{"compound": "a-InGaZnO4 cooled at a rate of 270 × 10¹² K/s", "system": "O atom (bonded to 3 In; to 3 In and 1 Ga without the defect; 2.08 Å from the defect) at an O vacancy (charge +2; the missing O was bonded to 3 In and 1 Ga; nearest metals In at 2.2 Å, In at 2.3 Å, Ga at 2.3 Å, In at 2.7 Å and In at 3.4 Å)", "method": "HSE06 on r2SCAN geometries", "remark": "such values missed their lab check; a learned potential made the glass; the structure isn't a minimum in HSE06", "¹⁷O C_Q [MHz]": 6.25}